Computed values

According to DFT-PBE, monoclinic Zn2SnGeN4 [No. 7] has a harmonic average of the effective mass of holes over crystal directions of 0.339 m_0. At the r2SCAN+D3(BJ) level, rhombohedral InGaSSe [No. 160] shows a harmonic average of the effective mass of holes over crystal directions of 0.329 m_0. At the r2SCAN+D4 level, Sb4S3SeTe2 [Pm] shows a harmonic average of the effective mass of holes over crystal directions of 0.153 m_0. According to PBE+D3(BJ), a 2D form of 1T-HfS2 (1-layer slab) has a harmonic average of the effective mass of holes over crystal directions of 0.254 m_0. According to DFT-r2SCAN, Sb2AsPO8 [Pm] has a harmonic average of the effective mass of holes over crystal directions of 0.768 m_0. According to MS2, monoclinic HfSi2O6 [No. 5] has a harmonic average of the effective mass of holes over crystal directions of 3.742 m_0. At the AM05 level, monoclinic TiGeN2O [No. 9] shows a harmonic average of the effective mass of holes over crystal directions of 1.861 m_0. According to DFT-r2SCAN, HgZn3Te2Se2 [Cm] has a harmonic average of the effective mass of holes over crystal directions of 0.243 m_0 and an enthalpy of mixing ΔH_mix from the Cm end members HgZn3Se4 and HgZn3Te4 of 29.22 meV/atom. According to PW91, Bi4Se3S3 [P2/m] has a harmonic average of the effective mass of holes over crystal directions of 0.201 m_0. At the DFT-PBE level, orthorhombic Li2CdGeO4 [No. 20] (remark: doubtful) shows a harmonic average of the effective mass of holes over crystal directions of 2.886 m_0. At the DFT (LDA) level, rhombohedral ScAlO3 [No. 148] (remark: doubtful) shows a harmonic average of the effective mass of holes over crystal directions of 1.924 m_0. According to DFT-PBEsol, tetragonal Ca4Ti2SiGeO12 [No. 139] (remark: doubtful) has a harmonic average of the effective mass of holes over crystal directions of 1.061 m_0. At the DFT-PBEsol level, monoclinic Na2Li2ScNbN4 [No. 6] (remark: doubtful) shows a harmonic average of the effective mass of holes over crystal directions of 0.719 m_0. According to PBE+D3(BJ), a 2D form of monoclinic BiSb3Se4Te2 [No. 6] (number of layers: 2) has a harmonic average of the effective mass of holes over crystal directions of 0.275 m_0. According to DFT (LDA), monoclinic Cd2Al4Se5S3 [No. 8] (remark: doubtful) has a harmonic average of the effective mass of holes over crystal directions of 0.593 m_0. At the PBE+D3(BJ) level, a 2D form of rhombohedral SnZnSe2 [No. 160] (1-layer slab) shows a harmonic average of the effective mass of holes over crystal directions of 0.233 m_0. At the DFT-PBE level, trigonal NaLiSe2 [No. 156] shows a harmonic average of the effective mass of holes over crystal directions of 1.012 m_0. At the DFT-PBE level, rhombohedral TiBiScRuO6 [No. 146] (remark: doubtful) shows a harmonic average of the effective mass of holes over crystal directions of 4.913 m_0. According to DFT-PBEsol, monoclinic LaY5Nb2O14 [No. 12] has a harmonic average of the effective mass of holes over crystal directions of 1.972 m_0. At the PBE+D3(BJ) level, triclinic CaCdZn2Br8 [No. 2] (remark: doubtful) shows a harmonic average of the effective mass of holes over crystal directions of 2.012 m_0. At the DFT (LDA) level, cation-ordered wurtzite Zn3WN4 shows a harmonic average of the effective mass of holes over crystal directions of 1.377 m_0. According to DFT-PBEsol, NaLi3Ge8N12 [Cm] (remark: doubtful) has a harmonic average of the effective mass of holes over crystal directions of 3.014 m_0. According to GLLB-SC, monoclinic InGaSe2 [No. 8] has a harmonic average of the effective mass of holes over crystal directions of 0.226 m_0. According to MS2, monoclinic Cs4Pb4Br11Cl [No. 6] has a harmonic average of the effective mass of holes over crystal directions of 1.610 m_0.